Simulation summary

[PBEsol+D3(BJ)] (11-20)-oriented BaSrCl4 surface (space group R-3m, #166), t_film = 10.0 Å: ionization potential (IP) = 6.24 eV
[HSE] Ca2Ti3O8 (space group C2/m): computed electronic band gap = 4.48 eV
[PET-OMat-S+D3(BJ) (machine-learned potential)] TiSn3S5Se3 (space group Pm): heat of formation = -0.65 eV/atom
[HSE] CsRbAuCl (space group R3m): mean atomic volume = 44.1 Å3/atom
[LDA] Y3Ru2Zn (space group P4/mmm, #123): electronic DOS in a window of about ±0.2 eV centered on the Fermi energy = 0.647 states/eV per atom
[r²SCAN] MgCdZn4O6 (space group P3): length of lattice vector a = 5.723 Å, lattice constant c = 5.267 Å
[SCAN+rVV10] Ti6NbMoC4 (space group R3m, #160): electronic DOS in a window of about ±0.4 eV centered on the Fermi energy = 0.693 states/eV per atom
[GGA-PBEsol] (100)-oriented Ta3Mo surface (space group C2/m, #12), t_film = 4.6 Å (remark: doubtful): electronic DOS in a window of about ±0.2 eV centered on the Fermi energy = 1.347 states/eV per atom
[HSE] TiGeO4 (space group I41/a, #88): heat of formation = -2.32 eV/atom
[GGA-PBEsol] (110)-oriented VAu3 surface (space group P4/nmm, #129), t_film = 4.4 Å: work function = 5.00 eV
[r²SCAN] Zr2NbPt9 (space group P4/mmm, #123) (remark: doubtful: the average over energy may be far from the value at the Fermi level itself, and can even change the other way): electronic DOS in a window of about ±0.4 eV centered on the Fermi energy = 0.643 states/eV per atom
[PBEsol+DMFT] wolframite-type NiWO4, Cl on the O site (ClO) (next to 1 Ni and 2 W), on 1 of 16 sublattice sites (remark: not the ground state): maximum PM-phase persistent d-shell moment = 1.865 μ_B, largest instantaneous d-shell moment m_inst = 1.908 μ_B
[HISS] InGa4P4Sb (space group Imm2, #44): computed electronic band gap = 1.05 eV
[vdW-DF3-opt1] Sr2PdAl (space group R3m, #160), neutral Al-on-Pd antisite (AlPd), calculated in a cell of 28 atoms (remark: doubtful): electronic DOS in a window of about ±0.4 eV centered on the Fermi energy = 0.842 states/eV per atom
[GGA-PBEsol] (100)-oriented Ag2CdSiTe4 surface (space group I-42m, #121), t_film = 9.4 Å: ionization potential (IP) = 5.18 eV
[r²SCAN] (100)-oriented LiZnPO4 surface (space group I-4, #82), t_film = 11.8 Å: surface energy γ = 0.75 J/m2